DFT results

## FeNiRh4Ga2 (P4/mmm)
r²SCAN results
absorption of a small sphere in water (400 to 700 nm): 12 μm²/μm³
absorption of a small sphere in water (700 to 1350 nm): 3.3 μm²/μm³

## MgV2O4 (P1)
r²SCAN+U results
energy above hull: 27 meV/atom
density: 4.22 g/cm³
lab value: MgV2O4 (magnesiocoulsonite, spinel, Fd-3m): density 4.31 g/cm³ (natural mineral)